Calculations on the (60-1) surface of Dy2BC (C2/m) with r2SCAN yield a work function of 3.05 eV.
Calculations on the (20-1) surface of eta2-CuAl (C2/m) with r2SCAN yield a work function of 4.25 eV.
Calculations on a Cu$_{4}$CaP$_{2}$(102) slab (No. 14) with r2SCAN yield a work function of 3.81 eV.
Calculations on a Sc$_{3}$SiS$_{2}$(105) slab (No. 71) with PBEsol yield a work function of 3.39 eV.
Calculations on a Cd$_{2}$Au$_{3}$Ba(011) slab (No. 62) with r2SCAN yield a work function of 3.00 eV.
Calculations on the (210) surface of Ta5Mn3 (P-4m2) with r2SCAN yield a work function of 4.07 eV.
Calculations on the (103) surface of BiIn2Te3 (Immm) with r2SCAN+rVV10 yield a work function of 4.33 eV.
With r2SCAN+rVV10, we obtain for an In$_{3}$Te$_{4}$(0001) slab (No. 166) a work function of 5.06 eV.
With r2SCAN, we obtain for the (30-32) surface of Fe2Ge (P-62m) a work function of 4.40 eV.
With r2SCAN, we obtain for a CoErC(001) slab (No. 131) a work function of 4.70 eV.
Calculations on a Ga$_{2}$CuSc$_{3}$(01$\bar{1}$2) slab (No. 164) with r2SCAN yield a work function of 3.40 eV.
Calculations on a Zn$_{15}$Nd$_{2}$Ge$_{2}$(10$\bar{1}$0) slab (No. 166) with r2SCAN yield a work function of 4.24 eV.
Calculations on a Bi$_{4}$La$_{5}$Se(011) slab (No. 71) with PBEsol yield a work function of 3.23 eV.
Calculations on a Re$_{3}$Ta$_{5}$(110) slab (No. 123) with r2SCAN yield a work function of 4.69 eV.
With r2SCAN, we obtain for a PtZr$_{3}$C(130) slab (No. 63) a work function of 3.78 eV.
With r2SCAN, we obtain for the (10-12) surface of ScZr2N3 (P-3m1) a work function of 2.02 eV.